When TcCl6 [P-31m] is calculated with r2SCAN+rVV10+SOC, the magnetic moment per atom is 0.14 μ_B/atom.
We ran r2SCAN on K2MnFeC6N6 [Fm-3m] and found that its magnetic moment per atom is 0.31 μ_B/atom.
When C₁₄H₂₆NiO₆ [P1̄] is calculated with LDA+U, the magnetic moment per atom is 0.04 μ_B/atom.
When MnPdSb₄ [P2/m] (spins up-up-down-down) is calculated with HSE06, the magnetic moment per atom is 0.00 μ_B/atom.
When KFeO₃ [Pm3̄m] (spins parallel) is calculated with PBEsol, the magnetic moment per atom is 0.79 μ_B/atom.
When Sr2RuRhO6 [R-3] is calculated with r2SCAN, the magnetic moment per atom is 0.30 μ_B/atom.
We ran PBEsol+SOC on EuSrTi₂O₆ [I4̄2m] (-1.5% biaxial strain in the (001) plane) and found that its magnetic moment per atom is 0.67 μ_B/atom.
We ran PBEsol on Cd₆MnTe₇ [R3m] and found that its magnetic moment per atom is 0.36 μ_B/atom.